| Crystal | Space group | System | Method | E_vac − E_CBM [eV] |
|---|---|---|---|---|
| Ca3Mn2Si3O12(001) slab | I4_1/a | outermost layer a half-occupied layer of CaSi, subsurface O, from the bulk band edges | r2SCAN+U | 4.59 |
| Ir3Si7 | Im-3m | (110) surface, ending in IrSi over Si, from the bulk band edges | r²SCAN | 4.39 |
| Ba2Cu(BO3)2(100) slab | C2/m | outermost layer Ba, subsurface O, from the bulk band edges | HSE | 0.61 |
| BaLa2Te4 | Cmcm | (130) surface, ending in BaTe over 2 Te, from the bulk band edges | HSE | 3.70 |
| zinc-blende GeSi(100) slab | F-43m | outermost layer Si, subsurface Ge, from the bulk band edges | r²SCAN | 4.20 |
| Sr3ZnNb2O9 | P-3m1 | (01-11) surface, ending in Sr2O2 (out of Sr3O3) over ZnNb2O6, from the bulk band edges | HSE | 0.66 |
| NaInW2O8(010) slab | P2/c | outermost layer 4 O, subsurface NaIn, from the bulk band edges | r²SCAN | 3.60 |
| Sr2CoGe2O7 | P-421m | (110) surface, ending in GeO over 2 O, from the bulk band edges | r2SCAN+U | 2.76 |
| C12H12CdI2N6(001) slab | P-1 | outermost layer I, subsurface Cd, from the bulk band edges | HSE | 4.72 |
| Bi2MnS4(001) slab | C2/m | outermost layer S, subsurface Bi, from the bulk band edges | r²SCAN | 3.52 |
| ZnFeIrO6(0001) slab | P-31c | outermost layer 3 O, subsurface FeIr, from the bulk band edges | r²SCAN | 7.74 |
| Hg2Cd3SeS4(001) slab | I-4m2 | outermost layer a half-occupied layer of Hg, subsurface S, from the bulk band edges | HSE | 4.91 |
| C10H4O4Pb | P-1 | (101) surface, ending in PbO over PbH8C19O5, from the bulk band edges | HSE | 2.88 |
| rhombohedral K2LiAlF6(0001) slab | - | outermost layer a half-occupied layer of Li, subsurface KF3, from the bulk band edges | HSE | -2.19 |
| Cs3AlAs2(10-1) slab | P2_1/c | outermost layer Cs, subsurface Cs and 2 Cs, from the bulk band edges | r2SCAN+rVV10 | 0.71 |
| Ba4PtTi2O10(010) slab | Cmce | outermost layer BaO, subsurface Ti, from the bulk band edges | HSE | 0.41 |